zinc-blende GaAs (F-43m), interstitial Ta, charge +2, spin 3/2, about Td symmetry, nucleus: As with 4 Ga at 2.37 to 2.47 Å, 5.05 Å from the atom with the most spin, mean of 4 alike; PBEsol on HSE06 geometries; CQ(⁷⁵As): 57.4 MHz; N↑ − N↓ in the atom's Voronoi cell: 0.008 electrons